A v_Zn⁰ center in CaPd2Zn9 (I41/amd, #141) was studied in r²SCAN, where its change in net spin moment caused by a single vacancy equals 0.00 Bohr magnetons.
Within r2SCAN+rVV10, Tl2CN2 (P-1, #2) is found to have a bulk modulus of 20 GPa.
Within r²SCAN, a v_Nd⁰ center in Nd3IrSi2 (Pnma, #62) (neodymium-rich environment) is found to have a formation energy E_f of 3.14 eV.
Experiment gives Mg2Si (Fm-3m) a band gap of 0.8 eV (approximate value). Within DD-RSH-CAM, antifluorite Mg2Si is found to have a theoretical band-gap energy of 0.54 eV.
Within r2SCAN+U, KGe2V3O9 (P63/mmc, #194) is found to have a shear modulus μ of 51 GPa and an E of 132 GPa.
In the lab, Ca3N2 (α, anti-bixbyite, Ia-3) shows a band gap of 1.55 eV. Ca3N2 (C2/m, #12) was studied in HSE, where its theoretical band-gap energy equals 2.47 eV.
Sc2Ti3Si4 (Pnma) was studied in r²SCAN (remark: the magnetic order is undecided), where its max. atomic moment equals 0.38 Bohr magnetons, its μ_0M_s equals 0.09 T, its magnitude of the spin polarization at the Fermi level equals 17 % and its energy advantage of parallel spin alignment over the best alternative arrangement equals 4 meV per magnetic atom.
TaRhGa (Pnma, #62) was studied in r²SCAN, where its D_calc equals 12.67 g/cm3, its energy above the convex hull of competing phases equals 120 meV atom⁻¹, its cohesion energy equals 5.89 eV per atom and its D(E_F) equals 0.58 per eV per atom.